Simulation summary

We ran PBEsol on VAu₃ (space group Pm3̄m) and found that its near-Fermi-level density of states (DOS, window half-width ≈ 0.2 eV) is 0.899 states/eV per atom, its mean Fermi velocity ⟨vF⟩ is 2.882 10⁵ m/s, its spin polarization around the Fermi energy is 41.66 %, its elastic constant C11 is 175.8 GPa, its elastic constant C12 is 155.4 GPa and its elastic constant C44 is 42.50 GPa. We ran HSE06 on FeWO₄Cl (space group Pmmn) (AFM ↑↓↑↓) and found that its calculated band gap is 3.6 eV. When CoCu (space group Pm3̄m) is calculated with LDA, the magnetization M is 0.8 μ_B/atom. When HfW2VO8 (space group C222) is calculated with PBEsol, the volume is 11 Å³/atom. We ran HSE06 on Hf2Ti4PdSb (space group Pm) and found that its volume is 18 Å³/atom. When Ta₃Ru (space group P4/mmm) (-1.5% biaxial strain parallel to (001)) is calculated with optPBE-vdW, the near-Fermi-level density of states (DOS, window half-width ≈ 0.2 eV) is 0.483 states/eV per atom, the mean Fermi velocity ⟨vF⟩ is 5.162 10⁵ m/s, the E(ε) − E(0) is 9.420 meV per atom and the mean in-plane stress σ∥ (positive = tensile) is -5.762 GPa. We ran PBEsol on PtNi2In4 (space group R-3m) (+1.5% uniaxial strain along [0001]) and found that its near-Fermi-level density of states (DOS, window half-width ≈ 0.2 eV) is 0.537 states/eV per atom, its E(ε) − E(0) is 0.496 meV per atom and its applied uniaxial stress (σ > 0 for tension) is 0.616 GPa. When ScTlSe₂ (space group R3̄m) is calculated with r²SCAN, the E_f is -1.5 eV/atom. When YTeF (space group P6₃/mmc) (uniaxial strain ∥ [112̄0]: +1.2%) is calculated with PBEsol, the calculated lowest direct band-gap energy E_dir is 0.836 eV. We ran r²SCAN on Ru₃Ge (space group Fm3̄m) (remark: doubtful) and found that its volume is 14 Å³/atom. We ran LDA on Mg₂LaBiO₆ (space group R3) and found that its directional harmonic mean hole mass ⟨1/mh*⟩⁻¹ is 2.363 m0. We ran GW (G0W0 from r2SCAN) on CsLiZrF6 (space group P312) (+3% biaxial strain in the (0001) plane) and found that its calculated lowest direct band-gap energy E_dir is 10.77 eV.